crystal & symmetry & system & method & remark & result \\
\hline
pyrochlore Gd2Ru2O7 & - & O vacancy hopping, ion charge: -2, path: the easiest & r2SCAN on a learned potential's paths & - & migration barrier 0.80 eV \\
ordered zinc blende In0.5Ga0.5As & - & Mg hopping between interstitial positions, doubly positive & RPA+ on HSE06's orbitals & The program warned of gap_may_close & migration barrier (within the (0 0 1) plane) 0.87 eV \\
WSe2 & - & Co migration by the interstitial mechanism, bulk 2H, charge +1, unpaired electrons: 2 & RPA+ on HSE06's orbitals & this method missed its lab check & migration barrier (within the (0 0 1) plane) 0.66 eV \\
indium phosphide (InP) & - & Na hopping between interstitial positions, singly positive & CCSD(T) embedded in RPA+ & The region's orbitals weren't clearly set apart from the rest in both structures, so the two regions may not be alike & migration barrier (in all three dimensions) 0.90 eV \\
HfO2 & P21/c & Ag migration by the interstitial mechanism, monoclinic, charge +1 & DFT (r2SCAN) & - & migration barrier (in all three dimensions) 2.57 eV \\
ordered BaZr0.5Ti0.5O3 & No. 225 & Ba hopping between interstitial positions, ion charge: 2, path: the easiest & HSE06 on a learned potential's paths & - & migration barrier 0.32 eV \\
zircon-type ZrSiO4 & No. 141 & P hopping between interstitial positions, net charge +5 & hybrid DFT (HSE06) & r2SCAN's barrier changed by -0.30 eV from the smaller supercell to the larger, so it may not be converged in the cell's size; In r2SCAN a form with the displaced host atom further from the guest, or the host further rearranged, lies up to 0.6 eV below the lowest compact form & migration barrier (along [0 0 1]) 1.48 eV \\
scandium tungsten oxide (Sc6WO12) & No. 148 & Sc vacancy hopping, ion charge: 3, path: the easiest & r2SCAN on a learned potential's paths & - & migration barrier 2.28 eV \\
magnesium oxide (MgO) & - & P hopping between interstitial positions, triply positive & CCSD(T) embedded in RPA+ & this method missed its lab check & migration barrier (in all three dimensions) 1.94 eV \\
BAs & F-43m & In migration by the vacancy mechanism, zinc-blende, on B's site, paired with a vacancy of B, charge -3 & hybrid DFT (HSE06) & The r2SCAN search in 216 sites also met a path whose top is at only about 3.4 eV & migration barrier (in all three dimensions) 4.03 eV; top of the highest hop in which the guest moves 1.42 eV \\
bulk 2H-MoS2 & No. 194 & Mg hopping between interstitial positions, doubly positive & hybrid DFT (HSE06) & - & migration barrier (within the (0 0 1) plane) 1.00 eV \\
zinc oxide (ZnO) & - & Fe hopping between interstitial positions, triply positive, unpaired electrons: 5 & CCSD(T) embedded in RPA+ & In r2SCAN a form with the displaced host atom further from the guest, or the host further rearranged, lies up to 0.3 eV below the lowest compact form; this method missed its lab check & migration barrier (within the (0 0 1) plane) 1.30 eV \\
tetragonal ZrO2 & - & Cl hopping between interstitial positions, singly negative & hybrid DFT (HSE06) & The r2SCAN search in the smaller supercell gave a path whose top lies 0.7 eV above this path's highest saddle in that same cell; With this defect the whole of the smaller supercell can distort from the tetragonal structure, and fall in r2SCAN by 1.8 eV; The lowest form's or the saddle's largest moves, in the smaller cell and then in HSE06, add up to over 0.8 Å, so HSE06's value is less sure; r2SCAN's value in the smaller cell, where this and the later corrections are taken, differs from the larger cell's by 0.20 eV; this method missed its lab check & migration barrier (within the (0 0 1) plane) 0.93 eV \\
β-Ga2O3 & - & O vacancy hopping, doubly positive & DFT (r2SCAN) & not checked against measurements & migration barrier (one hop, over the second shortest distance, 2.65 Å) 1.78 eV \\
rutile TiO2 & - & Cl hopping between interstitial positions, singly positive & hybrid DFT (HSE06) & r2SCAN's value in the smaller cell, where this and the later corrections are taken, differs from the larger cell's by 0.20 eV; this method missed its lab check & migration barrier (along [0 0 1]) 0.90 eV \\
gallium nitride (GaN) & - & Pd hopping between interstitial positions, doubly positive, unpaired electrons: 2 & hybrid DFT (HSE06) & If the spin changes on the way, to 0 unpaired electrons, the barrier in r2SCAN could be as low as 0.41 eV; If the spin changes on the way, to 0 unpaired electrons, the barrier in HSE06 could be as low as 0.44 eV & migration barrier (within the (0 0 1) plane) 0.63 eV \\